First-principles data

According to harmonic transition-state theory on optB88-vdW//rev-vdW-DF2, the bond scission of adsorbed O3 that gives O2* and O* on copper (111) (remark: the same calculation in rev-vdW-DF2 missed its lab check on barriers; it probably has a faster way to split) has a log10 k_f(200 °C) in s⁻¹ of 12.8, a log10 k_f(300 °C) in s⁻¹ of 12.8, a log10 k_f(400 °C) in s⁻¹ of 12.9, a 300 °C reverse rate constant per site at unit coverages, log10(k/s⁻¹) of -1.4 and a log10 of the fraction of gas-phase collisions with the surface that lead to reaction at 300 °C of 0.0.
At the harmonic transition-state theory on rev-vdW-DF2 level, the elementary step Al(CH3)Cl2* → AlCl2* + CH3* on Al3Sc(111) with mixed Al/Sc termination (remark: this method missed its lab check on barriers) shows a log10 k_f(200 °C) in s⁻¹ of 3.8, a log10 k_f(300 °C) in s⁻¹ of 5.2, a log10 k_f(400 °C) in s⁻¹ of 6.2, a 300 °C reverse rate constant per site at unit coverages, log10(k/s⁻¹) of 7.7 and a log10 of the fraction of gas-phase collisions with the surface that lead to reaction at 300 °C of 0.0.
According to harmonic transition-state theory on r2SCAN+rVV10//rev-vdW-DF2, the reaction Ta(C2H5)Cl4* → TaCl4* + C2H5* on Al-terminated Al3Ta(110) (remark: the same calculation in rev-vdW-DF2 missed its lab check on barriers) has a log10 k_f(200 °C) in s⁻¹ of 6.4, a log10 k_f(300 °C) in s⁻¹ of 7.6 and a log10 k_f(400 °C) in s⁻¹ of 8.4.
According to harmonic transition-state theory on RPBE//rev-vdW-DF2, the reaction Ni(iPr-amd)2* → Ni(CH3CH(CH3)NC(CH2)NCH(CH3)CH3)(iPr-amd)* + H* on Ni/Si-terminated NiSi(111) precovered with 2.6 Si per nm² (1.54 nm² cell, iPr-amd: N,N'-diisopropylacetamidinate) (remark: the surface itself rearranges; the layer rearranges into a higher form than its reference, and a lower one may exist; may be too fast, as any rise to the separated fragments isn't counted) has a log10 k_f(200 °C) in s⁻¹ of -12.1, a log10 k_f(300 °C) in s⁻¹ of -7.8 and a log10 k_f(400 °C) in s⁻¹ of -4.7.
At the harmonic transition-state theory on rev-vdW-DF2 level, the reaction Al(Cp)* → Al* + (Cp)* on Al-terminated θ-CuAl2(001) precovered with 10.9 Al per nm² (1.46 nm² of surface per periodic cell) (remark: this method missed its lab check on clean surfaces' barriers; the surface itself rearranges) shows a log10 k_f(200 °C) in s⁻¹ of 6.0, a log10 k_f(300 °C) in s⁻¹ of 7.0 and a log10 k_f(400 °C) in s⁻¹ of 7.8.
At the harmonic transition-state theory on r2SCAN+rVV10//rev-vdW-DF2 level, the ligand-elimination step Mo(CH2CHCH2)* + O* → Mo* + CH2CH(CH2)O* on Mo(321) (remark: the same calculation in rev-vdW-DF2 missed its lab check on barriers; the saddle is only one stage's, and another may be higher; DFT didn't follow the whole path) shows a log10(k_f/s⁻¹) at 200 °C, per site at unit coverages of -17.1, a log10(k_f/s⁻¹) at 300 °C, per site at unit coverages of -11.8, a log10(k_f/s⁻¹) at 400 °C, per site at unit coverages of -8.1 and a 300 °C reverse rate constant per site at unit coverages, log10(k/s⁻¹) of 3.8.
At the harmonic transition-state theory on r2SCAN+rVV10//rev-vdW-DF2 level, *CoH(PF3) → *Co(PF3) + *H on the Co/Si-terminated CoSi(100) facet (remark: the same calculation in rev-vdW-DF2 missed its lab check on barriers; the slab's lower magnetic state isn't used) shows a log10 k_f(200 °C) in s⁻¹ of 7.9, a log10 k_f(300 °C) in s⁻¹ of 8.9 and a log10 k_f(400 °C) in s⁻¹ of 9.6.
According to harmonic transition-state theory on optB88-vdW//rev-vdW-DF2, splitting of chemisorbed CHCHCHCH into adsorbed CHCHCHC and a hydrogen adatom on Si-terminated MoSi2(112) with the tetragonal structure (remark: the same calculation in rev-vdW-DF2 missed its lab check on barriers) has a log10 k_f(200 °C) in s⁻¹ of 5.4, a log10 k_f(300 °C) in s⁻¹ of 6.8, a log10 k_f(400 °C) in s⁻¹ of 7.8 and a 300 °C reverse rate constant per site at unit coverages, log10(k/s⁻¹) of 2.9.
At the harmonic transition-state theory on optB88-vdW//rev-vdW-DF2 level, the reaction Ir(acac)(CO)2* → Ir(CH3C(O)CC(CH3)O)(CO)2* + H* on Ir(111) precovered with 2.5 acac per nm² (1.61 nm² cell, acac: acetylacetonate) (remark: the same calculation in rev-vdW-DF2 missed its lab check on clean surfaces' barriers; may be too fast, as any rise to the separated fragments isn't counted) shows a log10 k_f(200 °C) in s⁻¹ of 1.8, a log10 k_f(300 °C) in s⁻¹ of 3.6, a log10 k_f(400 °C) in s⁻¹ of 4.8 and a log10 of the reactive uptake coefficient at 300 °C, excluding site blocking by the layer of -2.0.
According to harmonic transition-state theory on rev-vdW-DF2, the reaction O2* → 2 O* on Ru(0001) precovered with 2.0 tmm per nm² (1.02 nm² cell, tmm: trimethylenemethane) (remark: this method missed its lab check on clean surfaces' barriers; an adsorbed state may be short-lived; it may split as it lands; no saddle, as the path falls straight to the products) has a log10 k_f(200 °C) in s⁻¹ of 12.9, a log10 k_f(300 °C) in s⁻¹ of 12.8 and a log10 k_f(400 °C) in s⁻¹ of 12.7.
According to harmonic transition-state theory on r2SCAN+rVV10//rev-vdW-DF2, the reaction cyclo[CH(SiI3)CHCHCHCH]* → (Cp)* + SiI3* on Si-terminated NbSi2(10-12) (remark: the same calculation in rev-vdW-DF2 missed its lab check on barriers) has a log10 k_f(200 °C) in s⁻¹ of 3.3, a log10 k_f(300 °C) in s⁻¹ of 5.3, a log10 k_f(400 °C) in s⁻¹ of 6.6, a 300 °C reverse rate constant per site at unit coverages, log10(k/s⁻¹) of -1.7 and a log10 of the fraction of gas-phase collisions with the surface that lead to reaction at 300 °C of -0.4.
According to harmonic transition-state theory on RPBE//rev-vdW-DF2, the reaction of adsorbed AlH(CH3)2F with adsorbed TiF3 to give adsorbed Al(CH3)2F and adsorbed TiHF3 on Al-terminated γ-TiAl(110) (remark: may include the slab's own magnetism; a lower minimum lies just before the saddle) has a log10(k_f/s⁻¹) at 200 °C, per site at unit coverages of 8.5, a log10(k_f/s⁻¹) at 300 °C, per site at unit coverages of 9.0 and a log10(k_f/s⁻¹) at 400 °C, per site at unit coverages of 9.3.
At the harmonic transition-state theory on r2SCAN+rVV10//rev-vdW-DF2 level, dissociation of adsorbed NH2 into NH* and H* on Al-terminated Al3Ti(110) (remark: the same calculation in rev-vdW-DF2 missed its lab check on barriers) shows a log10 k_f(200 °C) in s⁻¹ of 4.5, a log10 k_f(300 °C) in s⁻¹ of 6.0, a log10 k_f(400 °C) in s⁻¹ of 7.1 and a 300 °C reverse rate constant per site at unit coverages, log10(k/s⁻¹) of 4.0.
At the harmonic transition-state theory on RPBE//rev-vdW-DF2 level, Ta(NH2)Cl3* → Ta(HCl)(NH)Cl2* on the N-terminated ε-TaN(10-11) surface shows a log10 k_f(200 °C) in s⁻¹ of -0.6, a log10 k_f(300 °C) in s⁻¹ of 1.9, a log10 k_f(400 °C) in s⁻¹ of 3.6 and a base-10 logarithm of the reverse reaction rate constant in s⁻¹ at 300 °C of 7.4.
According to harmonic transition-state theory on rev-vdW-DF2, the elementary step Rh(CH2CHCH2)(CH2CHCH)* → Rh(CH2CHCH2)* + CH2CHCH* on RhAl(110) with mixed Al/Rh termination (remark: this method missed its lab check on barriers; no saddle, as the path falls straight to the products) has a log10 k_f(200 °C) in s⁻¹ of 1.5, a log10 k_f(300 °C) in s⁻¹ of 3.5, a log10 k_f(400 °C) in s⁻¹ of 5.0 and a 300 °C reverse rate constant per site at unit coverages, log10(k/s⁻¹) of 12.5.
At the harmonic transition-state theory on rev-vdW-DF2 level, the surface reaction cyclo[C(CHCH2)CHCHCHCH](ads) → cyclo[C(CHCH2)CCHCHCH](ads) + H(ads) on IrSi(011) (Si termination, b < a < c setting) (remark: this method missed its lab check on barriers) shows a log10 k_f(200 °C) in s⁻¹ of 2.1, a log10 k_f(300 °C) in s⁻¹ of 4.1, a log10 k_f(400 °C) in s⁻¹ of 5.5 and a 300 °C reverse rate constant per site at unit coverages, log10(k/s⁻¹) of 3.5.